In4Se3S (Imm2, orthorhombic), S_{Se} (q = 0) (site 1 of 3), 32-site supercell
functional: r²SCAN+D3(BJ)
average displacement of first-nearest-neighbor atoms away from the defect site: -0.032 angstrom
largest host-atom relaxation distance: 0.047 angstrom

YAu2Al2 intermetallic (I4/mmm, tetragonal)
functional: HSE06
remark: doubtful: it includes the strain energy of another functional's geometry
E_f: -0.76 eV per atom

ScInS3 (scandium indium sulfide) (P21/m, monoclinic), sheet, 2 ML
functional: vdW-DF2
EA: 4.87 eV

Sc6P2S3O (P-1, triclinic), Se_{P}, 1/6 substitution
functional: r2SCAN
substitutional energy: 0.11 eV

α-TcCl3, Ru_{Tc}, 1/6 substitution
functional: LDA
total magnetic moment per cell: 1 μB
largest on-site spin moment: 0.319 μB

Mg3Au12In intermetallic (P4/mmm, tetragonal), Ga_{Au} (site 4 of 5), 1/24 substitution
functional: r²SCAN+D3(BJ)-ATM
remark: doubtful
substitutional energy: 0.19 eV

Nb2VAu2 intermetallic (I4/mmm, tetragonal)
functional: PET-OMAD-S (machine-learned potential)
bulk modulus: 186 GPa

BaSrMg4Ti4O14 (Cm)
functional: HSE06
calculated bandgap: 2.54 eV

KLaZr2O6 (potassium lanthanum zirconium oxide) (C2/m, monoclinic)
functional: PBEsol
bulk modulus: 82 GPa

Co2PtSi2, (100) film, about 13 Å thick (on the ordered crystal's own axes), with Ni for the outermost Co
functional: HSE06
work function Φ: 5.16 eV

K2WCl4Br2 (I4/m, tetragonal), Cu_{i} (q = 0), 36-site supercell
functional: r2SCAN
largest host-atom relaxation distance: 0.616 angstrom

LaScPd2 intermetallic (P4/mmm, tetragonal), Pd_{Sc} (q = 0), 32-site supercell
functional: r²SCAN+SOC
near-Fermi-level density of states (DOS, window half-width ≈ 0.4 eV): 0.732 states/eV per atom